Simulation summary

r2SCAN gives monoclinic CrMoB3 in C2/m, monoclinic (2:2 superlattice) a density of states within about 0.4 eV of the Fermi level of 0.436 states/eV per atom, a spin polarisation near the Fermi level of 23.53 % and a largest spin moment on one atom of 1.843 μB.
LAK gives LaCePt8 in P4/mmm (1 + 1 superlattice) (remark: doubtful) a refractive index at 589 nm of 3.377.